First-principles data

According to r2SCAN meta-GGA, triclinic Ca7V3N9 (P-1) has a formation enthalpy of -1.34 eV atom⁻¹. At the r2SCAN meta-GGA level, tetragonal Ta2Be (I4/mcm) shows a formation enthalpy of -0.19 eV atom⁻¹. At the r2SCAN+U level, Ni4Nb2O9 (Pbcn) shows a formation enthalpy of -2.07 eV atom⁻¹. According to r2SCAN meta-GGA, trigonal Ca3Cu2Pb2As4 (P-3m1) has a formation enthalpy of -0.82 eV atom⁻¹. According to r2SCAN meta-GGA, hexagonal V4GaSnC2 (P-6m2) has a formation enthalpy of -0.46 eV atom⁻¹. At the r2SCAN meta-GGA level, tetragonal Hg4CdSe5 (I-4) shows a formation enthalpy of -0.35 eV atom⁻¹. According to r2SCAN meta-GGA, hexagonal Er3CuAl3Sn2 (P-62m) has a formation enthalpy of -0.60 eV atom⁻¹. According to r2SCAN meta-GGA, tetragonal Ti5Se4 (I4/m) has a formation enthalpy of -1.18 eV atom⁻¹.